Calculated properties

- aqueous [Mn(C3H4N2)2(H2O)5]²⁺, pentagonal bipyramidal, sextet, ligand bound by 2 ring N, protonated at ring N ×2; ligand, in any protonation state: pyrazole: ωB97M-V/SMD//B3LYP-D4 with no outer waters intrinsic atomic orbital charge on Mn 1.44 e, mean intrinsic atomic orbital charge per pyrazole ligand 0.11 e, mean intrinsic atomic orbital charge per water ligand 0.07 e, intrinsic atomic orbital charge on the most positive H 0.426 e, spin population on Mn 4.81